Simulation summary

monoclinic PtV2Te6 (C2/m), two-dimensional structure, 2 ML; r²SCAN+D3(BJ)-ATM; magnetic moment per atom 0.4 μB per atom
CoV (Pm-3m), (110) surface, 8.1 Å film; optB86b-vdW+SOC; magnetic moment per atom 0.5 μB per atom
monoclinic CoPdNi3 (Cm), (0 1 0) face, 3.8 Å thin film; PBEsol; magnetic moment per atom 0.9 μB per atom
Ir2MnTe6 (C2/m), (010) surface, 7.9 Å film; HSEsol; magnetic moment per atom 0.4 μB per atom